DFT results

Sn$_3$NbSe$_7$Te in P3m1, no. 156 by r2SCAN+D3(BJ) => D(E) averaged from about 0.4 eV below to about 0.4 eV above E$_F$ 0.509 states/eV per atom
NbSe$_2$ in P6$_3$/mmc, no. 194, -1.5% uniaxial strain along [1-100] by rev-vdW-DF2 => D(E) averaged from about 0.4 eV below to about 0.4 eV above E$_F$ 0.610 states/eV per atom, E$_{strained}$ − E$_{unstrained}$ 2.098 meV/atom, σ (uniaxial, tension positive) -2.061 GPa
PbRh$_2$Cr in I4/mmm, no. 139, +2% biaxial strain in the (001) plane by PBEsol+SOC => D(E) averaged from about 0.4 eV below to about 0.4 eV above E$_F$ 0.737 states/eV per atom, maximum spin magnetic moment on a single atom 3.060 Bohr magnetons, magnitude of the largest atomic orbital magnetic moment 0.007 Bohr magnetons
Al$_4$Cu$_2$NiRh in Imm2, no. 44 by DFT-r2SCAN => D(E) averaged from about 0.4 eV below to about 0.4 eV above E$_F$ 0.303 states/eV per atom
Au$_9$MnNb$_2$ in P4/mmm, no. 123 by r2SCAN+SOC => D(E) averaged from about 0.4 eV below to about 0.4 eV above E$_F$ 1.066 states/eV per atom, maximum spin magnetic moment on a single atom 4.339 Bohr magnetons, magnitude of the largest atomic orbital magnetic moment 0.019 Bohr magnetons
Co$_2$Ba$_3$O$_6$ in I4/mmm, no. 139 by DFT (LDA) => D(E) averaged from about 0.4 eV below to about 0.4 eV above E$_F$ 0.743 states/eV per atom, spin polarization around the Fermi energy -51.21 %, maximum spin magnetic moment on a single atom 2.106 Bohr magnetons
Cd$_2$AuAg$_7$Sb in Cm, no. 8 by WC => D(E) averaged from about 0.4 eV below to about 0.4 eV above E$_F$ 0.267 states/eV per atom
NbZr$_2$Hf$_2$S$_{10}$ in P3m1, no. 156, -0.5% biaxial strain in the (0001) plane by r2SCAN+D3(BJ) => D(E) averaged from about 0.4 eV below to about 0.4 eV above E$_F$ 0.190 states/eV per atom, E$_{strained}$ − E$_{unstrained}$ 0.695 meV/atom, average in-plane stress (σ$_{xx}$ + σ$_{yy}$)/2 (tensile > 0) -0.910 GPa
Y7Ni2TeSe in Imm2, -0.5% uniaxial strain along [001] by DFT-PBEsol (remark: doubtful: the average over energy may be far from the value at the Fermi level itself, and can even change the other way) => D(E) averaged from about 0.4 eV below to about 0.4 eV above E$_F$ 0.921 states/eV per atom
C$_{14}$H$_{10}$N$_4$S$_4$ in C2/m, no. 12 by HSE06+D3(BJ) => D(E) averaged from about 0.4 eV below to about 0.4 eV above E$_F$ 0.129 states/eV per atom
SnGe$_3$Si$_{10}$ in R3m, no. 160, +1% biaxial strain in the (0001) plane by DFT-r2SCAN => D(E) averaged from about 0.4 eV below to about 0.4 eV above E$_F$ 0.067 states/eV per atom, E$_{strained}$ − E$_{unstrained}$ 2.551 meV/atom, average in-plane stress (σ$_{xx}$ + σ$_{yy}$)/2 (tensile > 0) 1.938 GPa
Ga$_2$Fe$_2$O$_5$ in P$\bar{3}$m1, no. 164, no spin by r2SCAN+rVV10 => D(E) averaged from about 0.4 eV below to about 0.4 eV above E$_F$ 0.910 states/eV per atom, E − E$_{FM}$ (reference started ferromagnetic) 1314 meV per Fe atom
Ni$_3$Fe$_2$Ge in P$\bar{3}$m1, no. 164 by DFT-r2SCAN => D(E) averaged from about 0.4 eV below to about 0.4 eV above E$_F$ 0.690 states/eV per atom, spin polarization around the Fermi energy -49.28 %, maximum spin magnetic moment on a single atom 2.948 Bohr magnetons
Co$_4$Zr$_6$Si$_3$Ge$_3$ in Amm2, no. 38 by r2SCAN+rVV10 => D(E) averaged from about 0.4 eV below to about 0.4 eV above E$_F$ 0.740 states/eV per atom
Ga$_2$NiCo in P4/mmm, no. 123, P4/mmm order with 33% unlike pairs by vdW-DF => D(E) averaged from about 0.4 eV below to about 0.4 eV above E$_F$ 0.501 states/eV per atom
Al$_4$NiPtCu$_2$ in Fmm2, no. 42 by DFT (LDA) => D(E) averaged from about 0.4 eV below to about 0.4 eV above E$_F$ 0.242 states/eV per atom
NiCo$_4$InSe$_8$ in F$\bar{4}$3m, no. 216 by vdW-DF2 => D(E) averaged from about 0.4 eV below to about 0.4 eV above E$_F$ 0.739 states/eV per atom
Ga2Al4N3As3 in P3m1 by DFT (LDA) => D(E) averaged from about 0.4 eV below to about 0.4 eV above E$_F$ 0.109 states/eV per atom
Ni$_{10}$WCr in Cm, no. 8 by DFT-r2SCAN => D(E) averaged from about 0.4 eV below to about 0.4 eV above E$_F$ 1.153 states/eV per atom, spin polarization around the Fermi energy -31.86 %, maximum spin magnetic moment on a single atom 2.127 Bohr magnetons
NbTi$_3$Si$_2$ in Cmmm, no. 65 by DFT (LDA) => D(E) averaged from about 0.4 eV below to about 0.4 eV above E$_F$ 0.662 states/eV per atom
TaZrK$_2$N$_6$ in I4/mmm, no. 139 by r2SCAN+SOC => D(E) averaged from about 0.4 eV below to about 0.4 eV above E$_F$ 0.999 states/eV per atom
RhCoTiSi in Cmmm, no. 65, -1% biaxial strain in the (001) plane by DFT-PBEsol => D(E) averaged from about 0.4 eV below to about 0.4 eV above E$_F$ 0.671 states/eV per atom, E$_{strained}$ − E$_{unstrained}$ 3.848 meV/atom, average in-plane stress (σ$_{xx}$ + σ$_{yy}$)/2 (tensile > 0) -4.747 GPa
Cu$_4$PbCdO$_6$ in Pmm2, no. 25 by DFT-PBEsol => D(E) averaged from about 0.4 eV below to about 0.4 eV above E$_F$ 0.314 states/eV per atom
Al$_4$Ca$_4$P$_4$CN$_3$ in I4mm, no. 107, on the lattice of Ca4Fe4P4CN3 by r2SCAN-L => D(E) averaged from about 0.4 eV below to about 0.4 eV above E$_F$ 0.286 states/eV per atom
Hf$_7$TaN$_4$ in P3m1, no. 156, +1.6% biaxial strain in the (0001) plane, other dimensions held by DFT-HSE06 => D(E) averaged from about 0.4 eV below to about 0.4 eV above E$_F$ 0.417 states/eV per atom, E$_{strained}$ − E$_{unstrained}$ 11.57 meV/atom, average in-plane stress (σ$_{xx}$ + σ$_{yy}$)/2 (tensile > 0) 7.452 GPa
Mo$_3$AsP$_2$ in R32, no. 155, R32 order with 42% unlike pairs by WC => D(E) averaged from about 0.4 eV below to about 0.4 eV above E$_F$ 0.435 states/eV per atom
HfZr2S2Te3Se in P1 by rVV10 => D(E) averaged from about 0.4 eV below to about 0.4 eV above E$_F$ 0.251 states/eV per atom, energy measured from that of the Cm ordering with an unlike-pair fraction of 44% -5.221 meV/atom
BaIrAlO6 in P-31m by LAK => D(E) averaged from about 0.4 eV below to about 0.4 eV above E$_F$ 0.689 states/eV per atom, spin polarization around the Fermi energy -2.89 %, maximum spin magnetic moment on a single atom 0.126 Bohr magnetons
PtTiO$_4$ in P2/m, no. 10 by DFT-PBEsol => D(E) averaged from about 0.4 eV below to about 0.4 eV above E$_F$ 0.124 states/eV per atom
Sn$_8$Au$_2$Pd$_3$Ag in Pm, no. 6 by DFT-HSE06 => D(E) averaged from about 0.4 eV below to about 0.4 eV above E$_F$ 0.313 states/eV per atom
Al$_5$RhRu$_5$Nb in I$\bar{4}$m2, no. 119 by DFT-PBEsol => D(E) averaged from about 0.4 eV below to about 0.4 eV above E$_F$ 0.513 states/eV per atom, shear modulus (VRH average) 117.2 GPa, VRH Young's modulus 299.9 GPa, second-order elastic constant C$_{11}$ 387.2 GPa, second-order elastic constant C$_{12}$ 139.4 GPa, second-order elastic constant C$_{13}$ 151.6 GPa
Ti4Se6TeS in P1 by mBEEF => D(E) averaged from about 0.4 eV below to about 0.4 eV above E$_F$ 0.280 states/eV per atom